Computed values

According to r²SCAN, against HSE06's band edges, substitutional vanadium on the Ti site in Ti3SnO8 (Immm) has a donor transition level below the conduction band minimum of 1.59 eV, an acceptor transition level relative to the valence band maximum of 2.48 eV and a trap depth of the deepest defect level, relative to the nearest band edge of 1.59 eV. At the r²SCAN, against HSE06's band edges level, the point defect Te_{N} in molybdenum dinitride (MoN2) (P-6m2) shows a donor transition level below the conduction band minimum of 0.06 eV and a trap depth of the deepest defect level, relative to the nearest band edge of 0.06 eV. At the r²SCAN, against HSE06's band edges level, interstitial Ag in BaAl4O7 (Pnma) shows a donor transition level below the conduction band minimum of 1.08 eV, a trap depth of the deepest defect level, relative to the nearest band edge of 1.29 eV and an acceptor transition level relative to the valence band maximum of 4.95 eV. At the r²SCAN, against HSE06's band edges level, substitutional vanadium on the W site in tungsten(VI) oxide (WO3) (Pnma) shows a donor transition level below the conduction band minimum of 1.89 eV, an acceptor transition level relative to the valence band maximum of 1.21 eV and a trap depth of the deepest defect level, relative to the nearest band edge of 1.21 eV. According to r²SCAN, against HSE06's band edges, the point defect Au_{i} in antifluorite dimagnesium carbide has a donor transition level below the conduction band minimum of 0.20 eV and a trap depth of the deepest defect level, relative to the nearest band edge of 0.28 eV. According to r²SCAN+rVV10, against HSE06's band edges, the point defect Co_{Se} in Te3SeO8 (P-1) has a donor transition level below the conduction band minimum of 2.93 eV, an acceptor transition level relative to the valence band maximum of 1.03 eV and a trap depth of the deepest defect level, relative to the nearest band edge of 1.95 eV. According to a hydrogen-like model (on r²SCAN's band mass), the point defect Li_{i} in YSc2N3 (P-3m1) (remark: a hydrogen-like estimate) has a donor transition level below the conduction band minimum of 0.00 eV and a trap depth of the deepest defect level, relative to the nearest band edge of 0.00 eV. According to r²SCAN+rVV10, against HSE06's band edges, the point defect F_{i} in HgCd2Te3 (Cc) has a donor transition level below the conduction band minimum of 0.99 eV. At the r²SCAN+rVV10, against HSE06's band edges level, the point defect K_{i} in Mg3Te2Se (Cc) shows a donor transition level below the conduction band minimum of 0.34 eV and a trap depth of the deepest defect level, relative to the nearest band edge of 0.34 eV. At the r²SCAN, against HSE06's band edges level, the point defect Be_{i} in zirconium dioxide (ZrO2) (Pca21) shows a donor transition level below the conduction band minimum of 0.66 eV, an acceptor transition level relative to the valence band maximum of 4.83 eV and a trap depth of the deepest defect level, relative to the nearest band edge of 1.21 eV. According to a hydrogen-like model (on r²SCAN+rVV10's band mass), the point defect Cu_{i} in Ag2HgGeTe3S (Cm) (remark: a hydrogen-like estimate) has a donor transition level below the conduction band minimum of 0.01 eV and a trap depth of the deepest defect level, relative to the nearest band edge of 0.01 eV. According to r²SCAN+rVV10, against HSE06's band edges, the point defect Bi_{Te} in Zn5Te4Se (P3m1) has a donor transition level below the conduction band minimum of 1.34 eV, an acceptor transition level relative to the valence band maximum of 0.68 eV and a trap depth of the deepest defect level, relative to the nearest band edge of 0.68 eV.